Computed values

low-density a-InGaZnO$_{4}$ (ρ = 5.53 g/cm³), O atom (bonded to 1 In, 1 Ga and 1 Zn; to 1 In, 1 Ga and 2 Zn without the defect; 2.73 Å from the defect) at an O vacancy (charge +2; the missing O was bonded to 2 In and 1 Ga; nearest metals In at 2.4 Å, In at 2.5 Å, Ga at 2.9 Å, Ga at 3.0 Å and Zn at 3.1 Å) by HSE06 on r2SCAN geometries (remark: such values missed their lab check; a learned potential made the glass) -> quadrupole coupling C_Q of ¹⁷O 4.99 MHz